Calculated properties

crystal	system	method	remark	O 1s BE shift vs. mean O BE of the defect-free film [eV]
amorphous InGaZnO4 of low density (5.24 g/cm³)	O atom (neighbours Zn at 1.93 Å (which has 3 O), In at 2.11 Å (5 O), In at 2.14 Å (5 O); 3.42 Å from the defect) at an O vacancy (charge +2; the missing O was bonded to 2 Ga and 1 Zn; nearest metals Ga at 2.2 Å, Zn at 2.3 Å, Ga at 2.6 Å, Zn at 3.0 Å and Ga at 3.3 Å)	LAK ΔSCF on r²SCAN geometries	not checked against measurements; a learned potential made the glass; the structure isn't a minimum in HSE06; includes a lasting rearrangement of the glass; without the cell's charged background, about 0.2 eV higher per unit of positive charge	-1.02